DFT results

HSE predicts that an interstitial C atom (C_i) in diamond cubic Si (Fd-3m) (lowest-energy configuration for each charge state) (remark: a charge isn't stable at this strain) has a thermodynamic transition level 0/-1 above the valence band edge for +2% biaxial strain on (001), in the most stable defect orientation of 0.882 eV.